Simulation summary

| Crystal | Symmetry | System | Functional | Remark | Result |
|---|---|---|---|---|---|
| monoclinic HfO₂(001)/amorphous SiO₂ stack | - | O atom (bonded to 2 Hf at 1.92 to 1.93 Å with an angle of 139°; 2.3 Å from the defect's centre; 0.3 Å into the monoclinic HfO2 from the interface) at interstitial H (charge -1; 1.2 Å into the monoclinic HfO2 from the interface) in a stack | HSE06 ΔSCF | atoms' shifts narrowly missed their lab check; one small model of the interface | core-level O 1s binding-energy shift (relative to the same atom without the defect) -0.48 eV |
| α-quartz SiO₂ | P3₂21 | O vacancy complexed with B on the Si site, charge +1, atom: O with 3 Si at 1.77 to 1.82 Å, 1.8 Å from the defect | HSE06 ΔSCF on r²SCAN geometries | such values missed their lab check; an unsure alignment | core-level O 1s binding-energy shift (relative to the perfect crystal) 3.03 eV |
| ZrO₂/SiO₂ gate stack on Si(001) | - | O atom (bonded to 4 Zr at 2.10 to 2.25 Å; 5.0 Å into the amorphous ZrO2 from the SiO2/ZrO2 interface nearest the channel's upper face) in a stack | HSE06 ΔSCF | atoms' shifts narrowly missed their lab check; one small model of the interface; includes this model's interface dipole | core-level O 1s binding-energy shift (relative to the mean line inside the amorphous SiO2 on the channel's upper face) -1.24 eV |
| amorphous InGaZnO4 (cooled at 270 K/ps) | - | O atom (of a hydroxyl; neighbours Zn at 2.01 Å (which has 4 O), Zn at 2.06 Å (4 O), In at 2.34 Å (6 O); H at 0.968 Å; 0.97 Å from the defect) at interstitial H (charge -1; as a hydroxyl; nearest metals Zn at 2.6 Å, Zn at 2.7 Å, Zn at 2.8 Å, In at 2.9 Å and In at 3.3 Å) | LAK ΔSCF on r²SCAN geometries | a learned potential made the glass; metals trap two of the electrons, and in HSE06 such forms are almost never as stable as charge +1; includes a lasting rearrangement of the glass; without the cell's charged background, about 0.2 eV higher per unit of positive charge | core-level O 1s binding-energy shift (relative to its element's mean in the defect-free film) 1.57 eV |
| amorphous In-Ga oxide (In:Ga = 1:5) | - | O atom (of a hydroxyl; neighbours Ga at 1.89 Å (which has 4 O), Ga at 2.00 Å (5 O); H at 0.967 Å; 0.97 Å from the defect) at interstitial H (charge +1; as a hydroxyl; nearest metals Ga at 2.5 Å, Ga at 2.5 Å, Ga at 2.7 Å, Ga at 2.8 Å and Ga at 3.1 Å) | HSE06 ΔSCF on r²SCAN geometries | a learned potential made the glass; without the cell's charged background, about 0.2 eV higher per unit of positive charge | core-level O 1s binding-energy shift (relative to its element's mean in the defect-free film) 1.73 eV |
| orthorhombic Hf0.5Zr0.5O2(100) on amorphous SiO2 | - | O atom (bonded to 2 Hf at 1.97 to 2.64 Å and 1 Zr at 2.03 Å; 2.7 Å from the defect's centre; 3.1 Å into the orthorhombic Hf0.5Zr0.5O2 from the interface) at an O vacancy (charge 0; 5.7 Å into the orthorhombic Hf0.5Zr0.5O2 from the interface) in a stack | PBEsol ΔSCF on HSE06 geometries | atoms' shifts narrowly missed their lab check; one small model of the interface; the alloy is an ordered stand-in | core-level O 1s binding-energy shift (relative to the same atom without the defect) -0.04 eV; initial-state part of the O 1s shift (relative to the same atom without the defect) 0.06 eV; final-state (screening) part of the O 1s shift (relative to the same atom without the defect) -0.10 eV |
| amorphous oxide of In and Zn in the atomic ratio 2:1 | - | O atom (of a hydroxyl; neighbours In at 2.13 Å (which has 6 O), In at 2.22 Å (6 O); H at 0.991 Å; 0.99 Å from the defect) at interstitial H (charge -1; as a hydroxyl; nearest metals In at 2.6 Å, Zn at 2.7 Å, In at 2.7 Å, In at 2.7 Å and Zn at 2.8 Å) | HSE06 ΔSCF on r²SCAN geometries | a learned potential made the glass; it may ionize in a larger cell; metals trap two of the electrons, and in HSE06 such forms are almost never as stable as charge +1; without the cell's charged background, about 0.2 eV higher per unit of positive charge | core-level O 1s binding-energy shift (relative to its element's mean in the defect-free film) 0.55 eV |
| bare (010) surface of NiSi (space group Pnma, b < a and b < c) | - | O atom (bonded to C) of intact adsorbed CO, adsorbed at an areal density of 0.89/nm² | PBEsol ΔSCF on r²SCAN+rVV10 geometries | not checked against measurements; the thin slab distorts; the surface is metastable, as it has a lower form | core-level O 1s binding-energy shift (relative to O bonded to C in gaseous CO, after adding the adsorbate-free surface's work function) -5.21 eV |
| amorphous form of In₂O₃ | - | O atom (neighbours In at 2.09 Å (which has 5 O), In at 2.18 Å (5 O), In at 2.29 Å (5 O), In at 2.45 Å (7 O); 2.47 Å from the defect) at an O vacancy holding one H (charge +1; as H on metal; the missing O was bonded to 3 In; nearest metals In at 1.6 Å, In at 2.2 Å, In at 2.4 Å, In at 3.1 Å and In at 3.8 Å) | LAK ΔSCF on r²SCAN geometries | not checked against measurements; a learned potential made the glass; includes a lasting rearrangement of the glass; without the cell's charged background, about 0.2 eV higher per unit of positive charge | core-level O 1s binding-energy shift (relative to its element's mean in the defect-free film) 0.04 eV |
| amorphous mixed oxide of indium, gallium and zinc in the atomic proportions 5:1:6 | - | O atom (of a hydroxyl; neighbours In at 2.15 Å (which has 6 O), In at 2.19 Å (6 O), In at 2.37 Å (5 O); H at 0.971 Å; 0.97 Å from the defect) at interstitial H (charge +1; as a hydroxyl; nearest metals In at 2.6 Å, In at 2.6 Å, In at 2.7 Å, In at 2.8 Å and Zn at 3.5 Å) | LAK ΔSCF on r²SCAN geometries | a learned potential made the glass; includes a lasting rearrangement of the glass; without the cell's charged background, about 0.2 eV higher per unit of positive charge | core-level O 1s binding-energy shift (relative to its element's mean in the defect-free film) 1.97 eV |
| rhombohedral AlLaO₃ | R3̄c | H in an interstitial position complexed with the La vacancy, charge -2, atom: O with 2 Al at 1.87 Å and 3 La at 2.54 to 2.66 Å, 2.7 Å from the defect | HSE06 ΔSCF on r²SCAN geometries | such values missed their lab check | core-level O 1s binding-energy shift (relative to the perfect crystal) -0.48 eV |
| HfO₂/SiO₂:N/Si(001) | - | O atom (bonded to 2 Si at 1.65 to 1.67 Å with an angle of 145°; 3.5 Å from the defect's centre; 1.2 Å into the amorphous SiO2 from the Si/SiO2 interface at the channel's lower face) at a Si dangling bond (backed by three Si) (charge +1; 0.8 Å into the Si from the Si/SiO2 interface at the channel's lower face) in a stack | HSE06 ΔSCF | atoms' shifts narrowly missed their lab check; one small model of the interface | core-level O 1s binding-energy shift (relative to the same atom without the defect) 0.17 eV |